First-principles data

r2SCAN predicts that Ga on Si's site next to interstitial F in 4H-SiC (P63mc) (4H polytype, charge 0, on the Si site with 4 C at 1.89 to 1.90 Å, atom: C with 1 F at 1.47 Å and 3 Si at 1.87 to 1.88 Å, 1.5 Å from the defect) has a ground-state partial charge on carbon from Bader analysis of -1.54 e and a Δq_Bader(C) relative to the pristine bulk of 1.23 e.